First-principles data

When the V(O)–Sr(Hf) complex in monoclinic hafnium oxide (charge -1, spin 1/2, on the O site with 3 Hf at a mean 2.08 Å, about C1 symmetry) is calculated with PBEsol on HSE06 geometries, the net unpaired spin on all hafnium atoms combined is 0.52 electrons, the net unpaired spin on all oxygen atoms combined is 0.32 electrons and the net unpaired spin on all strontium atoms combined is 0.15 electrons.